Calculated properties

Task: estimate the r2SCAN molecular dynamics result for the recoil ejection of MoF from the surface of monolayer of MoS2 with S replaced by F at 1.4 per nm² (E_kick = 15.72 eV away from the surface along its normal, on MoF as a whole incl. bridging ligands, single run, 5 Mo-S and 2 F-Mo anchoring bonds, Mo 1.58 Å below the topmost atom, 1.40 nm² cell, 0 K).
Answer: restoring force on the MoF group at t = 10.24 fs 10.68 eV/Å, restoring force on the MoF group at t = 22.61 fs 7.63 eV/Å, restoring force on the MoF group at t = 40.31 fs 0.92 eV/Å, restoring force on the MoF group at t = 54.83 fs 0.32 eV/Å, restoring force on the MoF group at t = 73.6 fs 1.09 eV/Å and restoring force on the MoF group at t = 91.1 fs 1.42 eV/Å